| compound | space group | system | functional | remark | closest nitrogen–carbon distance, charge state +1 [Å] |
|---|---|---|---|---|---|
| 4H-SiC | P6_3mc | N_{i} center | r²SCAN | this charge state isn't settled | 1.33 |